DFT results

Task: estimate the r2SCAN molecular dynamics result for the recoil ejection of F from the surface of a-InGaZnO₄, initially bare, after adding HF at 6.0 nm⁻² (kick along the outward normal to F, 1 F-Zn and 1 F-In bonds to the surface, 0.38 Å below the highest atom, 1.16 nm² cell at 0 K) (remark: not checked against measurements; the fragment may still share charge with the slab where its flight was stopped; a learned potential made the glass).
Answer: outward kinetic energy left to the F once it has escaped (estimated after a recoil of 6.129 eV) 0.11 eV

Task: estimate the r2SCAN molecular dynamics result for the recoil ejection of F from the surface of initially bare cubic TaN(100), then modified (N replaced by 3 F: 5.2 per nm²) (outermost surface F, 2-fold coordinated to Ta, kicked straight out along the normal, lateral cell area 0.77 nm², 0 K) (remark: not checked against measurements; the fragment may still share charge with the slab where its flight was stopped).
Answer: outward kinetic energy left to the F once it has escaped (estimated after a recoil of 6.396 eV) 0.24 eV

Q: What does r2SCAN molecular dynamics give for the recoil ejection of F from the surface of GaN (10-10) bearing one F on every topmost Ga atom and one H on every topmost N atom (0.99 nm² slab at 0 K, outermost F launched along the outward normal, 1 bond to substrate Ga) (remark: not checked against measurements)?
A: The outward kinetic energy left to the F once it has escaped (estimated after a recoil of 6.153 eV) is 0.27 eV and the outward kinetic energy left to the F once it has escaped (estimated after a recoil of 8.307 eV) is 2.43 eV.